[r2SCAN+rVV10] alpha-cristobalite SiO₂ (101) surface carrying 4.9 × 10¹⁴ single silanols/cm², band of the O-H stretch of weakly hydrogen-bonded OH bonded to Si (the higher in wavenumber of 2 such; 2 modes per cell) at the reacting site before the step Hf-O-H* + ZrCl4 → Hf-O-ZrCl3* + HCl (earlier: HfCl4 binds at O-H and loses Cl as HCl, then H2O replaces the grafted group's Cl with OH, releasing HCl (three times)), A_cell = 1.6 nm² (remark: not checked against measurements): infrared intensity (per cell, field normal to the surface) = 17 km/mol
[r2SCAN+rVV10] hydroxylated monoclinic HfO2(-111), with 2.3 terminal OH and 2.3 bridging OH per nm², band of the Hf-O stretch of OH bonded to Hf (mixed with the torsion of OH bonded to Hf; one mode per cell) at the reacting site before the step O-H* + InMe3 → O-InMe2* + CH4, 1.3 nm² cell (remark: not checked against measurements): infrared intensity (per cell, field normal to the surface) = 2.7 km/mol
[rev-vdW-DF2] amorphous InGaZnO₄ with 6.9 OH/nm², band of the bend of OH bonded to two Zn (the lower in wavenumber of 2 such; one mode per cell) at the reacting site before the step O-AlCl2* + H2O → O-AlCl(OH)* + HCl (earlier: AlCl3 monomer binds at O-H and loses Cl as HCl), A_cell = 1.2 nm² (remark: not checked against measurements; one small patch, and a learned potential made the glass): infrared intensity (per cell, field normal to the surface) = 0.4 km/mol
[r2SCAN+rVV10] NH₂/NH-terminated β-Si₃N₄(0001) (6.0 NH₂ nm⁻², 6.0 NH nm⁻²), band of the antisymmetric N-H stretch of NH2 bonded to Hf (3 modes per cell) at the reacting site before the step N-H* + N-Hf(NH2)3* → (N)2Hf(NH2)2* + NH3 (earlier: HfCl4 binds at N-H and loses Cl as HCl, then NH3 replaces the grafted group's Cl with NH2, releasing HCl (three times)), A_cell = 1.5 nm² (remark: not checked against measurements): infrared intensity (per cell, field normal to the surface) = 0.1 km/mol
[PBEsol] clean Mo(110), band of the umbrella of CH3 bonded to O (one mode per cell) at the reacting site before the step OMe* → H2C=O* + H* (earlier: OMe is adsorbed alone), A_cell = 1.1 nm² (remark: not checked against measurements): infrared intensity (per cell, field normal to the surface) = 6.1 km/mol
[rev-vdW-DF2] hydrogen-terminated silicon (100)-(2×1) with one hydrogen atom at each end of every dimer, band of the symmetric C-H stretch of CH3 bonded to C (4 modes per cell) at the reacting site after the step Si-H* + Ir(acac)3 → Si-Ir(acac)2* + Hacac, A_cell = 1.2 nm² (remark: not checked against measurements; the product may have lower forms): infrared intensity (per cell, field normal to the surface) = 4.4 km/mol
[r2SCAN+rVV10] hydrogen-terminated germanium (100)-(2×1) with one hydrogen atom at each end of every dimer, band of the rock of CH3 bonded to C (mixed with the rock of CH3 bonded to N; C-C stretch of CH3 bonded to C; the highest in wavenumber of 3 such; 2 modes per cell) at the reacting site after the step Ge-H* + Hf(NEtMe)4 → Ge-Hf(NEtMe)3* + HNEtMe, A_cell = 1.3 nm² (remark: not checked against measurements; the product may have lower forms): infrared intensity (per cell, field normal to the surface) = 0.1 km/mol
[PBEsol] clean Ru(0001), band of the symmetric stretch of H bonded to B and Ru (the lower in wavenumber of 2 such; one mode per cell) at the reacting site after the step BH3 → BH2* + H*, A_cell = 1.0 nm² (remark: not checked against measurements; the product may have lower forms): infrared intensity (per cell, field normal to the surface) = 0.0 km/mol
[r2SCAN+rVV10] Ir(111), with a quarter layer of O in fcc hollows (2×2), band of the bend of CH bonded to two C and Ir (mixed with the C-C stretch of CH bonded to two C and Ir; the 5th highest in wavenumber of 6 such; 4 modes per cell) at the reacting site after the step RuCp2 → Ru(C5H5)* + C5H5*, 1.0 nm² cell (remark: not checked against measurements; the product may have lower forms): infrared intensity (per cell, field normal to the surface) = 0.1 km/mol
[r2SCAN+rVV10] hydroxylated α-Al2O3(0001), with 15.3 bridging OH per nm², band of the bend of OH bonded to two Al (the highest in wavenumber of 3 such; 2 modes per cell) at the reacting site after the step Ru(dmbd)(CO)3 → Ru(dmbd)(CO)2* + CO (dmbd = 2,3-dimethylbutadiene), 1.4 nm² cell (remark: not checked against measurements; the product may have lower forms): infrared intensity (per cell, field normal to the surface) = 13 km/mol
[r2SCAN+rVV10] bare Al(111), band of the antisymmetric C-H stretch of CH3 bonded to Si (the lower in wavenumber of 2 such; 4 modes per cell) at the reacting site after the step SiMe3(NMe2) → SiMe3* + NMe2*, 1.1 nm² cell (remark: not checked against measurements; the product may have lower forms): infrared intensity (per cell, field normal to the surface) = 18 km/mol
[r2SCAN+rVV10] clean Rh(111), band of the symmetric C-H stretch of CH3 bonded to three Rh (one mode per cell) at the reacting site after the step InMe3 → InMe2* + Me*, A_cell = 1.0 nm² (remark: not checked against measurements; the product may have lower forms): infrared intensity (per cell, field normal to the surface) = 0.0 km/mol
[rev-vdW-DF2] NH₂/H-terminated GaN(10-10) (one NH₂ on each surface Ga, one H on each surface N), band of the bend of NH bonded to three Ga (the lower in wavenumber of 2 such; one mode per cell) at the reacting site before the step N-H* + SiMe3(NMe2) → N-SiMe3* + HNMe2, A_cell = 1.0 nm² (remark: not checked against measurements): infrared intensity (per cell, field normal to the surface) = 0.1 km/mol